Task: estimate the r2SCAN result for InRu<sub>4</sub>Ti<sub>3</sub> (R-3m, no. 166).
Answer: free-carrier plasma energy without interband screening 3.74 eV, lowest plasmon frequency 13.78 eV, solar absorptance at zero transmittance 44 %, visible light transmittance of a 10 nm film 11 %, spectral width of the indefinite-permittivity range 0.00 eV and average interband contribution to Im(ε) in the 800–2500 nm range 16

Task: estimate the r2SCAN+rVV10 result for C<sub>4</sub>H<sub>4</sub>ClN<sub>3</sub> (P2<sub>1</sub>/c, no. 14).
Answer: C 2p orbital occupancy per atom 2.5, occupied C 2p band center relative to the valence band maximum -5.62 eV, H 1s orbital occupancy per atom 0.6, occupied H 1s band center relative to the valence band maximum -6.89 eV, N 2p orbital occupancy per atom 3.6 and occupied N 2p band center relative to the valence band maximum -4.63 eV